Simulation summary

ZnPdBa (space group P-6m2) / r²SCAN / average Ba Bader charge: 1.22 e / average Pd Bader charge: -1.06 e / average Zn Bader charge: -0.16 e
Mn2Co2NiIrAl2 (space group P-4m2) / r²SCAN / average Mn Bader charge: 0.62 e / average Co Bader charge: -0.72 e / average Ni Bader charge: -1.25 e / average Ir Bader charge: -2.48 e / average Al Bader charge: 1.96 e
Fe9Sc2La (space group R-3m) / r²SCAN / average La Bader charge: 1.22 e / average Sc Bader charge: 1.44 e / average Fe Bader charge: -0.46 e
C19H11Cl2F3N4O (space group Cc) / r²SCAN+rVV10 / average C Bader charge: 0.34 e / average H Bader charge: 0.12 e / average O Bader charge: -1.24 e / average N Bader charge: -1.04 e / average Cl Bader charge: -0.18 e / average F Bader charge: -0.68 e
Cu7Ge3 (space group C2/m) / r²SCAN / average Cu Bader charge: 0.05 e / average Ge Bader charge: -0.11 e
InAuZr2 (space group I4/mmm) / r²SCAN / average Zr Bader charge: 1.14 e / average Au Bader charge: -1.66 e / average In Bader charge: -0.62 e
Ra2NiO6H6 (space group P21/c) / r²SCAN+U / average Ra Bader charge: 1.66 e / average Ni Bader charge: 1.36 e / average O Bader charge: -1.32 e / average H Bader charge: 0.53 e
MnWNbTa (space group F-43m) / r²SCAN / average Ta Bader charge: 0.62 e / average Nb Bader charge: 0.76 e / average W Bader charge: -1.02 e / average Mn Bader charge: -0.36 e
SrTlBr2Cl (space group Cmcm) / r²SCAN+rVV10 / average Tl Bader charge: 0.73 e / average Sr Bader charge: 1.60 e / average Br Bader charge: -0.76 e / average Cl Bader charge: -0.79 e
Fr3BAsP (space group Cc) / r²SCAN+rVV10 / average Fr Bader charge: 0.74 e / average B Bader charge: -0.71 e / average As Bader charge: -1.00 e / average P Bader charge: -0.51 e
BiSnPd4Mg2 (space group R-3m) / r²SCAN / average Mg Bader charge: 1.61 e / average Pd Bader charge: -0.92 e / average Sn Bader charge: 0.41 e / average Bi Bader charge: 0.04 e
Co2Ca3O7 (space group Cc) / r²SCAN+U / average Ca Bader charge: 1.59 e / average Co Bader charge: 1.70 e / average O Bader charge: -1.17 e
Ga2PtNb (space group P4/mmm) / r²SCAN / average Nb Bader charge: 1.05 e / average Pt Bader charge: -1.30 e / average Ga Bader charge: 0.12 e
LiK4Rb3I8 (space group R-3m) / r²SCAN+rVV10 / average Rb Bader charge: 0.81 e / average K Bader charge: 0.83 e / average Li Bader charge: 0.94 e / average I Bader charge: -0.84 e
LiFr2SbBr6 (space group Fm-3m) / r²SCAN+rVV10 / average Fr Bader charge: 0.87 e / average Li Bader charge: 0.91 e / average Sb Bader charge: 1.46 e / average Br Bader charge: -0.68 e
VTi4N4 (space group I4/m) / r²SCAN / average Ti Bader charge: 1.65 e / average V Bader charge: 0.84 e / average N Bader charge: -1.86 e